DFT results

Q: What does DFT (PBE) give for Hg3SeTe2 (space group Imm2)?
A: The volume is 34.8 Å3/atom.

Task: estimate the DFT (PBE) result for Ce2TaPO8 (space group Cm).
Answer: volume 12.5 Å3/atom

Task: estimate the DFT (LDA) result for a 2D sheet of SnSSe.
Answer: theoretical Eg 0.83 eV

Task: estimate the DFT (r2SCAN) result for Fe4In2O9 (space group Pbam).
Answer: largest atomic spin magnetic moment 4.080 μ_B